At the r²SCAN level, an O atom (bonded to 3 In; 3.28 Å from the defect) at an O vacancy (charge +2; the missing O was bonded to 3 In and 1 Ga; nearest metals In at 1.7 Å, Ga at 2.5 Å, In at 2.5 Å, In at 2.6 Å and Zn at 3.0 Å) in amorphous InGaZnO4 of low density (5.53 g/cm³) (remark: such values missed their lab check; a learned potential made the glass; includes a lasting rearrangement of the glass; the sign means little, as η is near 1) shows a quadrupole coupling C_Q of ¹⁷O of 4.92 MHz and a field-gradient asymmetry η of 0.91.